W [Im-3m], Hf substituting for W at a ⟨100⟩ edge dislocation, slip vector ⟨100⟩ on (011), line sense along ⟨011⟩, one defect per 8.9 Å of dislocation length by GGA-PBEsol -> distance from Hf to its nearest atom (at the core) 2.60 Å, Löwdin charge of Hf (at the core) 0.06 e, distance of its best site from the core's centre 1.5 Å, excess Voronoi volume of its best site in the clean core 24.5 %
β-Si3N4(0001) with 6.0 NH2 and 6.0 NH per nm², then modified (added HCl: 0.7 per nm²), recoil ejection of Si(NH3) from the surface, kick along the outward normal to the group Si(NH3) as a whole, which has 3 Si-N bonds to the surface and whose Si lies 2.70 Å below the highest atom, 1.50 nm² cell at 0 K by r²SCAN molecular dynamics (remark: not checked against measurements) -> outward kinetic energy left to the Si once it has escaped (estimated after a recoil of 33.18 eV) 1.34 eV, outward kinetic energy left to the Si once it has escaped (estimated after a recoil of 35.01 eV) 3.32 eV
Si, manganese interstitial defect paired with substitutional gold (Mn_i–Au_Si), charge -1, spin 5/2, about C3v symmetry, nucleus: Au with 4 Si at 2.33 to 2.43 Å and 1 Mn at 2.52 Å, part of the defect, 2.52 Å from the atom with the most spin by HSE (remark: transition-metal guests' couplings missed their lab check; sensitive to the k-mesh) -> principal ¹⁹⁷Au hyperfine value (smallest in size) 0.52 MHz, principal ¹⁹⁷Au hyperfine value (middle in size) 0.52 MHz, principal ¹⁹⁷Au hyperfine value (largest in size) -1.77 MHz, core-polarization part of the isotropic ¹⁹⁷Au hyperfine coupling -0.64 MHz
H2F3⁻ attack on cluster-modeled low-k organosilicate (Si(CH3)(OH)2-OSiH3) in water with Si-O bond rupture, 3 added explicit waters, c(etchant) = 1 mol/L, along the associative path by ωB97M-V/SMD//B3LYP-D4 (remark: this method missed its lab check) -> Gibbs energy of the product complex relative to the separated reactants (25 °C) 11.1 kJ/mol
bilayer of GaSe-type In2SSe (S-In-In-Se from the bottom) midway between AbbA BaaB and AbbA CbbC stacking, stacking listed bottom to top, anions in uppercase by DFT-LDA (remark: not checked against measurements) -> energy relative to AbbA BaaB stacking 17.49 meV per unit cell, interlayer spacing between the facing atomic planes 3.005 Å, electrostatic potential step (vacuum above minus below) 356.4 mV
sapphire (Al2O3), oxygen vacancy paired with a carbon-for-oxygen substitution (V_O–C_O), total magnetic moment 0 μB for q = +2 and 1 μB for q = +1, metastable configuration at q = +1 by r²SCAN (remark: it has rearranged away from the named sites; this method missed its lab check) -> transition level above valence band (+2/+1) 2.33 eV, transition level below conduction band (+2/+1) 4.82 eV
clean Pt(111), F atom (bonded to Pt of the surface; F-surface Pt 1.95 Å) of reacted ClF3 (split into ClF (on Pt) and 2 × F (on Pt)), coverage 0.94 × 10¹⁴ cm⁻² by r²SCAN ΔSCF on r²SCAN+rVV10 geometries (remark: its lab check passed, but had no case like this; other products may be lower) -> core-level F 1s binding energy (from the Fermi level, calibrated to one measured line) 681.36 eV
aqueous HO2⁻ etch step that breaks the Al-O bond of the Al2O3 model cluster Al(OH)2(H2O)-OAl(OH)2(H2O) but not the etchant's O-O bond, 3 additional explicit water molecules, 1 M etchant, pathway in which the metal first binds the incoming group by LC-ωPBE-D3(BJ)/SMD//B3LYP-D4 (remark: this method missed its lab check; includes the metal's uptake of water; the metal may hold too few waters; forms with a further bridge, which can be much lower, were left out) -> Gibbs energy of the fourth transition state relative to the separated reactants (Al-O breaks, 25 °C) -11.6 kJ/mol, Gibbs energy of the product complex relative to the separated reactants (25 °C) -33.8 kJ/mol
RuCl2(CO)3* dissociation into RuCl2(CO)2* and CO* on Ru(0001) with 7.9 preadsorbed NH per nm², surface cell area 1.02 nm² by harmonic transition-state theory on rev-vdW-DF2 (remark: this method missed its lab check on clean surfaces' barriers; the layer rearranges into a higher form than its reference, and a lower one may exist; the barrier may be too high, as the path starts above the reactants' lowest state; may be too fast, as any rise to the separated fragments isn't counted) -> log10 of the forward rate constant in s⁻¹ (200 °C) 8.6, log10 of the forward rate constant in s⁻¹ (300 °C) 9.4, log10 of the forward rate constant in s⁻¹ (400 °C) 9.9
MgZn3Se4 [P-43m], arsenic interstitial defect (As_i), alloy with ordered site occupancies by r²SCAN (remark: the spin is unsure; a lower state may be missing) -> unpaired electrons (charge +1) 0.0, unpaired electrons (charge 0) 1, unpaired electrons (charge -1) 0.0, local moment on the As atom (charge 0, in its PAW sphere) 0.30 μB
H2 dissociation (H2* → 2 H*) on Mo(321) with 1.8 preadsorbed C6H6 per nm², surface cell area 1.67 nm² by harmonic transition-state theory on rev-vdW-DF2 (remark: this method missed its lab check on clean surfaces' barriers) -> log10 of the backward rate constant in s⁻¹ (300 °C, per site at unit coverages) 3.1, log10 of the reaction probability per collision from the gas (300 °C, if the layer doesn't block it) -0.1
clean Co(0001), ordered monolayer of the thiol C12H10S (R-SH → RS* + ½ H2, R = biphenyl-4-yl), 3.81 molecules per square nanometre, with 2 in the computational cell by BEEF-vdW on rev-vdW-DF2 geometries (remark: not checked against measurements; uncertain by about 0.2 μB) -> change in the ferromagnetic slab's spin moment on coating -0.5 μB per molecule
a shorted capacitor of wurtzite Ga0.67Sc0.33N (0001) between Re(0001) electrodes, 8 cation planes thick, ordered alloy with zigzag chains of the rarer cation, hcp Re strained to fit the film, single domain by PBEsol with a finer k-mesh on r²SCAN+rVV10 geometries (remark: the same calculation in r2SCAN+rVV10 missed its lab check; an interface reacted; includes any change in the interface's bonding) -> change in the electron barrier on polarization switching (pointing away from the electrode minus toward it) -0.10 eV
the reaction Ni(EtCp)2* → Ni(cyclo[C(CHCH3)CHCHCHCH])(EtCp)* + H* on Ni/Si-terminated NiSi(111) precovered with 5.2 Cl per nm², 1.54 nm² cell by optB88-vdW//rev-vdW-DF2 (remark: the same calculation in rev-vdW-DF2 missed its lab check on clean surfaces' barriers; the layer rearranges into a higher form than its reference, and a lower one may exist; the search may have missed a lower arrangement of the layer) -> activation barrier from the adsorbed reactant 0.81 eV, energy of the transition state less that on the clean surface, both relative to the gas 0.52 eV
fluorinated m-ZrO2(-111) with 18.0 F/nm², reaction Zr* + F* + HI(g) → ZrI* + HF(g) at a top Zr atom (originally bonded to 6 F; already out on the surface, 6.4 Å from its lattice site), restructured surface, 1.33 nm² supercell by r²SCAN+rVV10 (remark: not checked against measurements; the surface has many rebuilt forms, and lower ones may exist; the surface is metastable, as it has a lower form) -> reaction energy of the ligand's uptake 0.33 eV
interstitial hydrogen in amorphous indium tin oxide (In:Sn = 9:1), 153-atom supercell, sample 4 by HISS (remark: a learned potential made the glass; not checked against measurements) -> transition level below conduction band (+1/-1, between each charge's most stable site, counting only the hydride at -1) -1.00 eV, transition level below conduction band (+1/-1, between each charge's most stable site) -0.89 eV
single Zr atom on freestanding 1T-HfS2 monolayer with one S vacancy in the top S layer by r²SCAN+rVV10 (remark: this method missed its lab check; a site away from the opening is lower) -> binding energy (at its deepest site, against the free atom, positive if bound) 5.32 eV, energy relative to bulk Zr (at its deepest site) 0.64 eV, energy relative to an adatom on the pristine sheet (at its deepest site) -0.54 eV
magnesium and molybdenum co-doped tetragonal-phase ZrO2 (P42/nmc), at 6.25% and 6.25% of cation sites, respectively, fully relaxed, single Zr28Mg2Mo2O64 SQS by r²SCAN+rVV10 (remark: the tetragonal cell is distorted, and is tetragonal only on average; the cell is held, and may deform if free) -> effective polar phonon frequency 231 cm-1
reaction Si2H6* → 2 SiH3* on Si-terminated CoSi2(111) precovered with 3.4 (EtCp) per nm², surface cell area 1.49 nm² by harmonic transition-state theory on RPBE//rev-vdW-DF2 (remark: the layer has a lower arrangement that the search missed; DFT didn't follow the whole path; the reactant is unbound in this method, so this means little) -> log10 of the forward rate constant in s⁻¹ (200 °C) -23.4, log10 of the forward rate constant in s⁻¹ (300 °C) -17.5, log10 of the forward rate constant in s⁻¹ (400 °C) -13.4
a-InGaZnO (In:Ga:Zn = 3:1:1), O atom (neighbours In at 2.12 Å (which has 4 O), In at 2.13 Å (4 O), In at 2.28 Å (6 O), In at 2.40 Å (6 O); 2.31 Å from the defect) at an O vacancy (charge +2; the missing O was bonded to 2 In and 2 Zn; nearest metals Zn at 2.1 Å, In at 2.2 Å, In at 2.4 Å, Zn at 3.1 Å and In at 3.8 Å), 1 eV smearing, energy calibration from the experimental ZnO peak position by r²SCAN with half a core hole (remark: such values missed their lab check; a learned potential made the glass) -> onset of the O K-edge absorption (where the cross-section reaches 0.25 Mb) 530.94 eV, centroid of the O K-edge absorption (over 528 to 548 eV) 537.89 eV, peak energy of the O K-edge absorption (1st of 3 peaks) 533.5 eV, peak energy of the O K-edge absorption (2nd of 3 peaks) 536.6 eV, peak energy of the O K-edge absorption (3rd of 3 peaks) 538.4 eV
transition state for F penetration into the Cu(111) surface, end states: most stable surface site and most stable subsurface site down to 2.15 Å, moving atom: the most weakly adsorbed of 3 F per cell (5.9 nm⁻²), others remain adsorbed by rev-vdW-DF2 (remark: the saddle leads to a state with another adatom moved) -> height of F above the clean surface's top atoms -0.62 Å, distance from F to the nearest Cu 2.07 Å, distance from F to the nearest F 2.46 Å, distance from F to the nearest other F of the layer 2.46 Å, Bader charge of F -0.74 e
[MoO2(C2HO4)2(C2H2O4)] dissolved in water, distorted octahedral, singlet, ligand bound by 4 carboxyl O, protonated at carboxyl O ×4; ligand, in any protonation state: oxalate by ωB97M-V/SMD//B3LYP-D4 with no outer waters -> HOMO energy -10.896 eV, LUMO energy (may be a diffuse state) -0.942 eV, continuum solvation energy -129.9 kJ/mol, dipole moment 12.54 D
regular C-C bond near the SiO2/4H-SiC interface (polar faces, model 4), 1.1 Å into the 4H-SiC from interface 1, the Si face, (0001), of 4H-SiC against SiO2, at a site bonded to 1 C + 3 Si by HSE (remark: one site in one model) -> shortest distance across the site, C-C (charge state -1) 1.53 Å
the reactant complex of the gas-phase abstraction Rh(Me-amd)(CO)2 + F → Rh(CH3NC(CH2)NCH3)(CO)2 + HF, doublet; Me-amd: N,N'-dimethylacetamidinate by PW6B95-D3(BJ)//ωB97X-D3(BJ) (remark: not checked against measurements) -> enthalpy at 298 K relative to the separated reactants -218.5 kJ/mol
the reaction Al(CH3CH(CH2)CH3)2(Cp)* → Al(CH3CH(CH2)CH3)(Cp)* + CH3CH(CH2)CH3* on Al/Cu-terminated η2-CuAl(001) (axes b < c < a) by r²SCAN+rVV10//rev-vdW-DF2 (remark: the same calculation in rev-vdW-DF2 missed its lab check; an adsorbate's ring lies on the surface, and has nearly left its metal) -> activation barrier from the adsorbed reactant 0.08 eV
gallium zinc oxide (amorphous, 1 Ga per 2 Zn), Zn atom (bonded to 5 O; 3.86 Å from the defect) at an O vacancy holding one H (charge -1; as H on metal; the missing O was bonded to 3 Ga; nearest metals Ga at 1.5 Å, Ga at 1.9 Å, Ga at 2.0 Å, Zn at 2.5 Å and Zn at 3.4 Å) by r²SCAN (remark: such values missed their lab check; a learned potential made the glass; it may ionize in a larger cell; metals trap two of the electrons, and in HSE06 such forms are almost never as stable as charge +1) -> quadrupole coupling C_Q of ⁶⁷Zn 11.5 MHz, field-gradient asymmetry η 0.68
ScAl7N8 [Cm], niobium-for-scandium substitution (Nb_Sc), alloy with ordered site occupancies by r²SCAN -> Bader charge of the Nb atom (defect charge +2) 2.41 e, Bader charge of the Nb atom (defect charge +1) 2.09 e, Bader charge of the Nb atom (defect charge 0) 1.73 e, Bader charge of the Nb atom (defect charge -1) 1.28 e
an extra La atom in borosilicate glass with four B to 15 Si, charge 0, mean over cells' lowest sites by r²SCAN (remark: not checked against measurements; the glass is a bond-switching model) -> solution energy (against bulk La) 0.15 eV, solution energy (against a free La atom) -3.77 eV
monoclinic Ga2O3, gold-for-gallium substitution (Au_Ga), oct. Ga site, charge state 0 by HSE -> distance from Au to O (the 2 nearest O) 1.99 Å, stretching force constant between Au and O (the 2 nearest O) 15.1 eV/Å², distance from Au to O (the 3rd nearest O) 2.01 Å, stretching force constant between Au and O (the 3rd nearest O) 13.4 eV/Å², distance from Au to O (the 4th nearest O) 2.03 Å, stretching force constant between Au and O (the 4th nearest O) 12.0 eV/Å²
Y–Ti co-doped polar o-phase HfO2 (Pca2_1) with Y on 12.5% and Ti on 6.25% of cation sites, compensated by vacancies on 3.12% of O sites, fully relaxed, one Hf26Y4Ti2O62 SQS, lowest unconstrained polarization switching pathway found for 32 f.u. by r²SCAN+rVV10 (remark: not checked against measurements; the polar phase is strongly distorted) -> switching barrier 54.8 meV per formula unit
hydroxylated ZnO(10-10) surface of wurtzite with 3.0 terminal OH, 3.0 bridging OH and 3.0 H2O molecules per nm², Mg atom (in C5H5Mg; bonded to 5 C, and to 3 O of the surface) of the adsorbed product of the step O-H* + MgCp2 → O-Mg(C5H5)* + CpH, coverage 0.75 × 10¹⁴ cm⁻² by r²SCAN+rVV10 (remark: the product may have lower forms) -> shortest bond length Mg-C 2.36 Å, longest bond length Mg-C 2.50 Å, shortest bond length Mg-O (to the surface) 1.96 Å, longest bond length Mg-O (to the surface) 2.15 Å, height above the adsorbate-free surface's top heavy atom 0.4 Å
a-InGaZnO (In:Ga:Zn = 1:1:2), O atom (neighbours Zn at 1.90 Å (which has 4 O), Zn at 2.04 Å (4 O), In at 2.14 Å (5 O), In at 2.39 Å (6 O)), quenched sample no. 8, free of defects, convolved with a 1 eV broadening function, energies calibrated on the observed peak of ZnO by r²SCAN with a full core hole (remark: such values missed their lab check; a learned potential made the glass) -> onset of the O K-edge absorption (where the cross-section reaches 0.25 Mb) 531.68 eV, centroid of the O K-edge absorption (over 528 to 548 eV) 538.41 eV, peak energy of the O K-edge absorption (1st of 4 peaks) 533.6 eV, peak energy of the O K-edge absorption (2nd of 4 peaks) 537.0 eV, peak energy of the O K-edge absorption (3rd of 4 peaks) 539.6 eV, peak energy of the O K-edge absorption (4th of 4 peaks) 541.8 eV